Simulation summary

We ran r²SCAN+SOC on MgCu2O4 (space group I41/a, No. 88) (remark: The undoped crystal's own electrons and holes change the coefficient by 10 μV/K or more up to 10¹⁸ per cm³ at 600 K and up to 10¹⁹ at 900 K, and the second set's often at heavier doping and lower temperature too. Those values, of which some even have their sign reversed, hang on the gap, and on giving electrons and holes the same relaxation time. r2SCAN usually makes a gap too narrow; The holes are so heavy that they may hop rather than move in bands, which the calculation assumes) and found that its intrinsic carrier density at 600 K is 1.1e+17 per cm³ and its intrinsic carrier density at 900 K is 3.7e+18 per cm³.

When CaAgSb (space group Pnma) is calculated with r²SCAN+SOC (remark: The undoped crystal's own electrons and holes change the coefficient by 10 μV/K or more up to 10¹⁸ per cm³ at 300 K, up to 10¹⁹ at 600 K and up to 10¹⁹ at 900 K, and the second set's often at heavier doping and lower temperature too. Those values hang on the gap, and on giving electrons and holes the same relaxation time. r2SCAN usually makes a gap too narrow. HSE06 gives these bands a gap of 0.33 eV), the intrinsic carrier density at room temperature is 9e+17 per cm³, the intrinsic carrier density at 600 K is 7.1e+18 per cm³ and the intrinsic carrier density at 900 K is 2e+19 per cm³.

When Cu2CdSnTe2Se2 (space group Fmm2) is calculated with HSE06+SOC, the intrinsic carrier density at room temperature is 1.1e+15 per cm³, the intrinsic carrier density at 600 K is 2.5e+17 per cm³ and the intrinsic carrier density at 900 K is 2.2e+18 per cm³.

When HgCu2SiSe2S2 (space group C2, No. 5) is calculated with r²SCAN+SOC (remark: The undoped crystal's own electrons and holes change the coefficient by 10 μV/K or more up to 10¹⁸ per cm³ at 600 K and up to 10¹⁹ at 900 K, and the second set's often at heavier doping and lower temperature too. Those values, of which some even have their sign reversed, hang on the gap, and on giving electrons and holes the same relaxation time. r2SCAN usually makes a gap too narrow. HSE06 gives these bands a gap of 1.19 eV), the intrinsic carrier density at room temperature is 1.2e+15 per cm³, the intrinsic carrier density at 600 K is 3.5e+17 per cm³ and the intrinsic carrier density at 900 K is 3.5e+18 per cm³.